Simulation summary

Compound & Symmetry & Case & Functional & Remark & Result \\
\hline
CH3 adsorbed on Ru(0001) precovered with 1.9 (Cp) per nm² & - & 1.59 nm² cell & optB88-vdW//rev-vdW-DF2 & the same calculation in rev-vdW-DF2 missed its lab check on clean surfaces & adsorption energy (negative values indicate binding) -2.19 eV \\
amorphous In-Ga-Zn oxide (In:Ga:Zn = 2:1:2) & - & O atom (bonded to 3 In; 2.91 Å from the defect) at an O vacancy with one H 2.2 Å away (charge -1; as H on metal; the missing O was bonded to 3 In and 1 Ga; the metals nearest to the vacant site are Ga at 1.6 Å, In at 2.2 Å, In at 2.5 Å, In at 2.5 Å and Ga at 3.4 Å) & HSE06 on r2SCAN geometries & such values missed their lab check; a learned potential made the glass; it may ionize in a larger cell; metals trap two of the electrons, and in HSE06 such forms are almost never as stable as charge +1 & nuclear quadrupole coupling constant C_Q of ¹⁷O 6.30 MHz \\
amorphous oxide with a metal composition of In:Ga:Zn = 3:1:2 & - & Ga atom (bonded to 5 O; 2.44 Å from the defect) at interstitial H (charge -1; as a hydroxyl; nearest metals Ga at 2.4 Å, Ga at 2.5 Å, In at 2.6 Å, In at 2.7 Å and Zn at 3.2 Å) & HSE06 on r2SCAN geometries & such values missed their lab check; a learned potential made the glass; it may ionize in a larger cell; metals trap two of the electrons, and in HSE06 such forms are almost never as stable as charge +1 & ⁷¹Ga quadrupolar coupling constant C_Q 9.0 MHz \\
CoCp(CO)2 adsorbed on hydroxylated wurtzite ZnO(10-10), with 3.0 terminal OH, 3.0 bridging OH and 3.0 H2O per nm² & - & 0.75 intact molecules per nm² & ωB97M-V//r2SCAN+rVV10 & not checked against measurements & E_ads (negative for stable adsorption) -0.61 eV \\
tetragonal (P42/nmc) HfO2 with N on 1.56% and F on 1.56% of the anion sites & - & Hf32O62NF periodic cell, no epitaxial constraint, relaxed lattice & r2SCAN+rVV10 & - & d_mean(Hf), bond length 2.137 angstrom \\
one Se atom on free-standing graphene with a four-atom hole (one C and its three neighbours) & - & - & transition-state theory on HSE06-D3(BJ) on r2SCAN+rVV10 geometries & not checked against measurements; bonds of the sheet break open; a lower site may be missing; only between two bound sites, not for getting free; rough, by a factor of ten or more; no tunnelling & log₁₀(k/s⁻¹) for through-sheet barrier crossing from the landing site at 25 °C 6.6; log₁₀(k/s⁻¹) for through-sheet barrier crossing from the landing site at 400 °C 9.8 \\
low-density amorphous InGaZnO4 (5.53 g/cm³) & - & O atom (bonded to 2 In and 1 Zn; 3.16 Å from the defect) at an O vacancy holding one H (charge -1; as H on metal; the missing O was bonded to 3 In and 1 Zn; nearest metals Zn at 2.1 Å, In at 2.3 Å, In at 2.5 Å, In at 2.5 Å and In at 2.8 Å) & r²SCAN & not checked against measurements; a learned potential made the glass; it may ionize in a larger cell; metals trap two of the electrons, and in HSE06 such forms are almost never as stable as charge +1; without the cell's charged background, about 0.2 eV higher per unit of positive charge; with the core hole its sign may differ & initial-state O 1s core-level binding energy shift relative to the O average in the defect-free film -0.31 eV; initial-state O 1s core-level binding energy shift relative to the same atom in the defect-free structure -0.12 eV \\
Si (silicon) & Fd-3m & substitutional Cd on the Si site at the 30° Shockley partial dislocation, Burgers vector 1/6⟨112⟩, line along ⟨110⟩, glide plane (111), core structure: glide set, with its core atoms paired along the line, one defect per 15.4 Å of line & r²SCAN & this method missed its lab check & segregation energy to the dislocation with E_F at VBM + 0.14 eV, sign chosen so that positive means attraction 1.24 eV; segregation energy to the dislocation with E_F at VBM + 0.73 eV, sign chosen so that positive means attraction 0.85 eV \\